Calculated properties

| crystal | space group | case | functional | remark | surface energy [J/m^2] |
|---|---|---|---|---|---|
| LiScIrSb | F-43m | (110) surface, 4.5 Å film | r2SCAN | - | 1.16 |
| Ga6 Mn5 | Immm | (001)-oriented surface, film 5.9 angstroms in thickness | LDA+SOC | doubtful: it includes the strain energy of another functional's geometry | 1.96 |
| Hg1 Sb2 | I4₁/amd | (110)-oriented surface, film 10.3 angstroms in thickness | r²SCAN+SOC | doubtful: it includes the strain energy of another functional's geometry | 0.42 |
| Ca1 Ge1 Li2 | Fm-3m | (110)-oriented surface, film 6.9 angstroms in thickness | HSE12s+SOC | doubtful: it includes the strain energy of another functional's geometry | 0.82 |
| As2 C2 Hf1 Ta3 | P3m1 | (11-20)-oriented surface, film 6.6 angstroms in thickness | HSE06 | doubtful: it includes the strain energy of another functional's geometry | 2.53 |
| In3 Ir2 Sc3 | P-62m | (10-10)-oriented surface, film 12.8 angstroms in thickness | PET-OMAD-S (machine-learned potential) | - | 1.68 |
| Ag5 Sc1 Y4 | P4/mmm | (110)-oriented surface, film 9.9 angstroms in thickness | HSE06 | doubtful: it includes the strain energy of another functional's geometry | 1.08 |
| Bi1 Ti3 | I4/mcm | (101)-oriented surface, film 11.8 angstroms in thickness | PBEsol | - | 1.50 |
| MnFe3 | P63/mmc | (0001) surface, 7.8 Å film | r2SCAN | - | 2.01 |
| Ag1 Al3 Cu3 | R3m | (11-20)-oriented surface, film 5.5 angstroms in thickness | PBEsol | doubtful: the cells may differ in a second way, such as a distortion that only some of them made, so their differences needn't come from the stated change | 1.26 |
| RuIr | P-6m2 | (11-20) surface, 4.1 Å film | SevenNet-0 (machine-learned potential) | - | 2.71 |
| Cs1 Mo3 Te3 | P6₃/m | (0001)-oriented surface, film 11.4 angstroms in thickness | SevenNet-l3i5+D3(BJ) (machine-learned potential) | - | 0.81 |
| AlB2As3 | I-4m2 | (100) surface, 7.1 Å film | rSCAN | doubtful: it includes the strain energy of another functional's geometry | 1.00 |
| Cu1 Nb1 Se2 | P6₃mc | (11-20)-oriented surface, film 3.5 angstroms in thickness | PET-OMat-S (machine-learned potential) | - | 0.70 |
| Co1 Te1 Y3 | P2₁/m | (110)-oriented surface, film 13.8 angstroms in thickness | LDA | doubtful: it includes the strain energy of another functional's geometry | 1.33 |
| Sc2PAs | R-3m | (11-20) surface, 7.5 Å film | MACE-MPA-0 (machine-learned potential) | - | 1.36 |
| Au1 Si1 Y1 | P6₃mc | (11-20)-oriented surface, film 6.4 angstroms in thickness | r2SCAN | - | 1.54 |
| Ga1 N4 P1 Zn2 | I-4 | (100)-oriented surface, film 6.7 angstroms in thickness | PBEsol | doubtful: the cell's symmetry or starting geometry may have kept it from a lower structure | 2.91 |
| C1 In1 Nb1 Ta1 | P-6m2 | (11-20)-oriented surface, film 6.3 angstroms in thickness | HSE06 | doubtful: it includes the strain energy of another functional's geometry | 2.40 |
| Bi1 Sc5 | Cmmm | (100)-oriented surface, film 8.9 angstroms in thickness | HSE06 | doubtful: it includes the strain energy of another functional's geometry | 0.98 |
| In1 Sn2 | I4/mmm | (001)-oriented surface, film 14.7 angstroms in thickness | WC | - | 0.51 |
| Mo1 Nb2 Zr1 | P4/mmm | (110)-oriented surface, film 4.6 angstroms in thickness | HSE03 | doubtful: it includes the strain energy of another functional's geometry | 2.11 |
| AmCl₃ (americium(III) chloride) | P6₃/m | (0001)-oriented surface, film 4.1 angstroms in thickness | r2SCAN | doubtful: it includes the strain energy of another functional's geometry | 0.04 |
| Hg3 S1 Te2 | Imm2 | (010)-oriented surface, film 6.7 angstroms in thickness | r2SCAN | - | 0.17 |